Calculated properties

AgNbS3 (space group R3c) (+1.2% uniaxial strain along [1-100]) was studied in MACE-MPA-0+D3(BJ) (machine-learned potential), where its energy relative to the unstrained structure equals -12.52 meV atom⁻¹ and its uniaxial stress (+ tensile, − compressive) equals 0.848 GPa.